Calculated properties

r²SCAN gives tetragonal InAu<sub>2</sub>Pd<sub>5</sub>Ca<sub>2</sub> [P4/mbm, no. 127] a N(E<sub>F</sub>) with SOC of 0.33 per eV per atom. r²SCAN gives tetragonal AuPdNb<sub>3</sub> [I4mm, no. 107] a N(E<sub>F</sub>) with SOC of 0.53 per eV per atom.